{"compound": "PtSn₃Se₈", "space_group": "P3̄m1", "system": "(0001)-plane biaxial strain: -1.6%", "method": "r2SCAN+rVV10", "volume [Å³ per atom]": 24.7}
{"compound": "CuTlO", "space_group": "Cmme", "method": "PBE", "volume [Å³ per atom]": 20.9}
{"compound": "Ni2H", "space_group": "R-3m", "system": "spins alternating (11-20) planes", "method": "PBE", "volume [Å³ per atom]": 7.9}
{"compound": "AlPbAsSe", "space_group": "P4/mmm", "method": "PBEsol", "volume [Å³ per atom]": 23.3}